Simulation summary

underdense amorphous InGaZnO₄ of density 5.24 g/cm³, Zn atom (neighbours O at 1.90, 1.95 and 2.06 Å; H at 1.64 Å; nearest metal Zn at 2.82 Å; 1.64 Å from the defect) at an O vacancy holding one H (charge 0; as H on metal; the missing O was bonded to 1 Ga and 2 Zn; nearest metals Ga at 1.8 Å, Zn at 1.9 Å, Zn at 2.1 Å, Zn at 2.8 Å and Zn at 3.8 Å); HSE06 on r2SCAN geometries (remark: a learned potential made the glass; it may ionize in a larger cell; this form is never the stable one in HSE06); N_s↑ − N_s↓ in the atom's PAW sphere 0.009 electrons; on-site p spin magnetisation within the PAW radius 0.011 electrons; d component of the site-projected spin magnetisation (PAW sphere) 0.007 electrons
amorphous GaZnO_x (Ga/Zn = 1/1), Ga atom (neighbours O at 1.81, 1.83, 1.83 and 1.89 Å; nearest metal Zn at 2.81 Å; 6.13 Å from the defect) at an O vacancy holding one H (charge 0; as H on metal; the missing O was bonded to 1 Ga and 2 Zn; nearest metals Zn at 1.5 Å, Zn at 2.1 Å, Ga at 2.7 Å, Ga at 3.0 Å and Ga at 3.4 Å); LAK on r2SCAN geometries (remark: a learned potential made the glass; this form is never the stable one in HSE06); N_s↑ − N_s↓ in the atom's PAW sphere 0.004 electrons; on-site p spin magnetisation within the PAW radius 0.004 electrons; d component of the site-projected spin magnetisation (PAW sphere) 0.001 electrons
amorphous In-Ga oxide (In:Ga = 1:2), O atom (neighbours Ga at 1.87 Å (which has 4 O), Ga at 1.98 Å (3 O), Ga at 2.04 Å (5 O), In at 2.40 Å (6 O); 2.9 Å from the defect) at an O vacancy (charge +1; the missing O was bonded to 3 Ga; nearest metals Ga at 1.8 Å, Ga at 2.3 Å, Ga at 2.7 Å, Ga at 2.9 Å and Ga at 3.0 Å); r²SCAN (remark: a learned potential made the glass; it may ionize in a larger cell; this form is never the stable one in HSE06); N_s↑ − N_s↓ in the atom's PAW sphere 0.011 electrons; on-site p spin magnetisation within the PAW radius 0.037 electrons
amorphous oxide with a metal composition of In:Ga:Zn = 1:2:1, In atom (neighbours O at 2.14, 2.15, 2.26 and 2.26 Å; H at 2.23 Å; nearest metal Zn at 3.02 Å; 1.71 Å from the defect) with the most spin in its sphere at an O vacancy holding one H (charge 0; as H on metal; the missing O was bonded to 2 In, 1 Ga and 1 Zn; nearest metals In at 1.7 Å, Zn at 1.9 Å, Ga at 2.5 Å, In at 2.7 Å and Zn at 3.9 Å); r²SCAN (remark: a learned potential made the glass; this form is never the stable one in HSE06); N_s↑ − N_s↓ in the atom's PAW sphere 0.094 electrons; on-site p spin magnetisation within the PAW radius 0.057 electrons; d component of the site-projected spin magnetisation (PAW sphere) 0.005 electrons
amorphous oxide with a metal composition of In:Ga:Zn = 1:3:6, Zn atom (neighbours O at 1.86, 1.91 and 1.92 Å; nearest metal Zn at 2.98 Å; 2.32 Å from the defect) at an O vacancy (charge +1; the missing O was bonded to 1 In, 1 Ga and 2 Zn; nearest metals Ga at 1.9 Å, Zn at 2.0 Å, Zn at 2.3 Å, In at 2.8 Å and Ga at 3.5 Å); r²SCAN (remark: a learned potential made the glass; this form is never the stable one in HSE06); N_s↑ − N_s↓ in the atom's PAW sphere -0.002 electrons; on-site p spin magnetisation within the PAW radius 0.002 electrons; d component of the site-projected spin magnetisation (PAW sphere) 0.009 electrons
amorphous In-Ga-Zn oxide (In:Ga:Zn = 3:1:2), H atom (neighbours Zn at 1.69 Å (which has 3 O), Zn at 1.96 Å (4 O); nearest O at 2.34 and 2.52 Å) with the most spin in its sphere at an O vacancy holding two H (charge +1; as two H on metals; the missing O was bonded to 2 In, 1 Ga and 1 Zn; nearest metals In at 2.1 Å, In at 2.1 Å, Ga at 2.3 Å, Zn at 2.8 Å and Ga at 3.3 Å); HSE06 on r2SCAN geometries (remark: a learned potential made the glass; this form is never the stable one in HSE06); N_s↑ − N_s↓ in the atom's PAW sphere 0.241 electrons
amorphous In-Zn oxide (In:Zn = 1:5), Zn atom (neighbours O at 1.86, 1.90 and 1.95 Å; nearest metal Zn at 2.68 Å; 2.42 Å from the defect) at an O vacancy (charge +1; the missing O was bonded to 1 In and 3 Zn; nearest metals Zn at 2.0 Å, In at 2.0 Å, Zn at 2.3 Å, Zn at 2.4 Å and Zn at 3.6 Å); LAK on r2SCAN geometries (remark: a learned potential made the glass; this form is never the stable one in HSE06); N_s↑ − N_s↓ in the atom's PAW sphere 0.000 electrons; on-site p spin magnetisation within the PAW radius 0.009 electrons; d component of the site-projected spin magnetisation (PAW sphere) 0.009 electrons
amorphous oxide with a metal composition of In:Ga:Zn = 10:1:1, In atom (neighbours O at 2.08, 2.15, 2.16 and 2.18 Å; nearest metal In at 2.99 Å; 2.9 Å from the defect) with the most spin in its sphere at an O vacancy holding one H (charge 0; as H on metal; the missing O was bonded to 4 In; nearest metals In at 1.9 Å, In at 2.3 Å, Zn at 2.6 Å, In at 2.8 Å and In at 2.9 Å); r²SCAN (remark: a learned potential made the glass; it may ionize in a larger cell; this form is never the stable one in HSE06); N_s↑ − N_s↓ in the atom's PAW sphere 0.089 electrons; on-site p spin magnetisation within the PAW radius 0.073 electrons; d component of the site-projected spin magnetisation (PAW sphere) 0.010 electrons
amorphous oxide with a metal composition of In:Ga:Zn = 1:3:2, Ga atom (neighbours O at 1.78, 1.80 and 1.86 Å; nearest metal Ga at 2.97 Å; 1.76 Å from the defect) at an O vacancy (charge +1; the missing O was bonded to 1 In and 3 Ga; nearest metals Ga at 1.6 Å, Ga at 1.8 Å, Ga at 2.3 Å, In at 2.4 Å and Ga at 3.2 Å); LAK on r2SCAN geometries (remark: a learned potential made the glass; this form is never the stable one in HSE06); N_s↑ − N_s↓ in the atom's PAW sphere 0.031 electrons; on-site p spin magnetisation within the PAW radius 0.064 electrons; d component of the site-projected spin magnetisation (PAW sphere) 0.018 electrons